Task: estimate the DFT (PBEsol) result for the band of the bend of OH bonded to Si (mixed with the symmetric Si-O stretch of OH bonded to Si; the lower in wavenumber of 2 such; one mode per cell) at the reacting site after the step O-H* + HfCl4 → O-HfCl3* + HCl on α-quartz SiO2(0001) with 9.7 geminal silanols per nm² (1.4 nm² cell) (remark: such values missed their lab check in r2SCAN+rVV10; the product may have lower forms; less sure, as it couples to atoms that were held).
Answer: harmonic wavenumber 851 cm-1